Task: estimate the RPBE//rev-vdW-DF2 result for Ir(cyclo-CCHCHCHCH)(CO)2(ads) on Ir(211) (remark: the same calculation in rev-vdW-DF2 missed its lab check).
Answer: energy of formation from Ir(s), CH4(g), H2O(g) and H2(g) 7.90 eV

Q: What does r2SCAN+rVV10//rev-vdW-DF2 give for the Si-terminated MoSi2(10-11) slab (hexagonal bulk structure) with SiH2I adsorbed (remark: the same calculation in rev-vdW-DF2 missed its lab check; the surface itself rearranges; some starts fell apart, so it may be short-lived)?
A: The formation energy E_f with respect to gaseous SiH4, HI and H2 is -1.87 eV.

Q: What does HSE06 (relaxed in HSE06) give for a substitutional chlorine impurity (Cl_O) in low-density (5.53 g cm⁻³) amorphous InGaZnO4 (at an O site originally bonded to Zn at 2.07 Å, In at 2.09 Å, In at 2.15 Å, Zn at 2.17 Å, Fermi level at the conduction band minimum, against ½Cl2 and ½O2) (remark: a learned potential made the glass; not checked against measurements; one site in one model)?
A: The energy of formation for charge state +1 is 1.74 eV and the energy of formation for charge state -1 is 2.47 eV.

Task: estimate the optB88-vdW//rev-vdW-DF2 result for cyclo[C(CHC)CHCHCHCHCH]* on Ru(0001) (remark: the same calculation in rev-vdW-DF2 missed its lab check).
Answer: reaction energy of formation from gaseous CH4 and gaseous H2 6.14 eV

Task: estimate the DFT-HSE06 result for interstitial O in a non-crystalline In-Ga-Zn mixed oxide (In:Ga:Zn = 5:1:3 by moles of metal) (at a site where it rests at charge 0 as a peroxide ion, with O bonded to In at 2.15 Å, In at 2.15 Å, Ga at 2.33 Å, and O bonded to Ga at 1.91 Å, In at 2.51 Å, Fermi level at the conduction band minimum, against ½O2) (remark: a learned potential made the glass; not checked against measurements, and a related check on crystals missed; a single hole may be bound too weakly; one site in one model).
Answer: energy of formation for charge state -1 0.42 eV

Q: What does RPBE//rev-vdW-DF2 give for RhCl2 on the (111) surface of rhodium precovered with 9.9 oxygen atoms per nm² (slab cell with a surface area of 1.01 nm²) (remark: the same calculation in rev-vdW-DF2 missed its lab check on clean surfaces; the layer rearranges into a higher form than its reference, and a lower one may exist; the search may have missed a lower arrangement of the layer)?
A: The formation energy relative to Rh(s), HCl(g) and H2(g) is 1.63 eV and the adsorption energy difference from the bare surface (positive if weaker) is 2.02 eV.

Q: What does r2SCAN+rVV10//rev-vdW-DF2 give for cyclo[CH(O)CH2CHCHCHCHCH2CH]* on Cu(111) (remark: the same calculation in rev-vdW-DF2 missed its lab check)?
A: The formation energy E_f with respect to gaseous H2O, CH4 and H2 is 9.77 eV.

Task: estimate the DFT-r2SCAN result for an O vacancy near the interface of SiO2 on the polar faces of GaN (5.8 Å into the amorphous SiO2 from interface 1, the Ga face, (0001), of GaN against SiO2, at a site bonded to 2 Si, Fermi level at the VBM of GaN, against O2 molecules) (remark: one site in one model; not checked against measurements).
Answer: formation energy for a defect charge of 0 6.08 eV